Compound, Symmetry, Case, Theory, Volume [Å³/atom]
InBa2SbP, P21/m, at 0.5 GPa, DFT (PBEsol), 34